PBE0-D3(BJ)//ωB97X-D3(BJ) run on gaseous Mo(NH2NH)Br3 (remark: the singlet is spin-contaminated, so the true gap may be twice this) finished: singlet–triplet splitting E(S) − E(T) = 33.2 kJ mol⁻¹
PBE0-D3(BJ)//ωB97X-D3(BJ) run on gaseous Mo(OOH)Cl3 (remark: the singlet is spin-contaminated, so the true gap may be twice this) finished: singlet–triplet splitting E(S) − E(T) = 34.0 kJ mol⁻¹
r²SCAN-D4//ωB97X-D3(BJ) run on gaseous V(CH3NCH2)(N(CH3)2)3 (remark: a ground state's spin is unsure) finished: singlet–triplet splitting E(S) − E(T) = -42.0 kJ mol⁻¹
PBE0-D3(BJ)//ωB97X-D3(BJ) run on gaseous MoH2(EtCp)(SiH3) finished: singlet–triplet splitting E(S) − E(T) = 18.9 kJ mol⁻¹
PBE0-D3(BJ)//ωB97X-D3(BJ) run on gaseous MoHCpCl2 (remark: the singlet is spin-contaminated, so the true gap may be twice this) finished: singlet–triplet splitting E(S) − E(T) = 10.2 kJ mol⁻¹
PBE0-D3(BJ)//ωB97X-D3(BJ) run on gaseous Pt(OOH)F5 (remark: the singlet is spin-contaminated, so the true gap may be twice this; a species has a lower, rearranged form; strong spin-orbit coupling is left out) finished: singlet–triplet splitting E(S) − E(T) = 2.1 kJ mol⁻¹